Crystal; Symmetry; Functional; Calculated band gap [eV]
zinc antimonite (ZnSb2O4); P42/mbc; HSE06; 3.5